First-principles data

CsTl2WCl8 [P2/m]
functional: r2SCAN+U+rVV10
energy of formation: -1.23 eV per atom

C$_8$H$_{10}$N$_2$O$_7$S [P-1, #2]
functional: r2SCAN+rVV10
energy of formation: -0.62 eV per atom

Pd$_{15}$Sn$_4$Zr [P4/mmm, #123]
functional: r2SCAN
energy of formation: -0.57 eV per atom

Co$_3$Cu$_3$Se$_8$ [R-3m, #166]
functional: r2SCAN
energy of formation: -0.29 eV per atom

CeN$_2$TeTh [I4mm, #107]
functional: r2SCAN
energy of formation: -1.93 eV per atom

AuPSc$_4$Se$_2$ [P2/m, #10]
functional: r2SCAN
energy of formation: -1.51 eV per atom

CaNa$_2$NpO$_4$ [P2/m, #10]
functional: r2SCAN
energy of formation: -2.79 eV per atom

AgBaS$_4$Te$_2$ [I-42m, #121]
functional: r2SCAN+rVV10
energy of formation: -0.62 eV per atom

hexagonal FeMnP
functional: r2SCAN
energy of formation: -0.54 eV per atom

Ag$_3$Ba$_2$Zn$_2$ [Cmcm, #63]
functional: r2SCAN
energy of formation: -0.21 eV per atom

Ca$_2$CuP$_2$ [C2/m, #12]
functional: r2SCAN
energy of formation: -1.04 eV per atom

Br$_6$LiPb$_2$ [Pnnm, #58]
functional: r2SCAN+rVV10
energy of formation: -1.00 eV per atom

AgBa$_2$GaSe$_5$ [Cmc2$_1$, #36]
functional: r2SCAN+rVV10
energy of formation: -1.26 eV per atom

TaVW6 [P4/mmm]
functional: r2SCAN
energy of formation: -0.08 eV per atom

cesium pentafluorotellurate(IV) [Pnma, #62]
functional: r2SCAN
energy of formation: -2.59 eV per atom

PtC10N2H8Cl4 [P-1]
functional: r2SCAN+rVV10
energy of formation: -0.15 eV per atom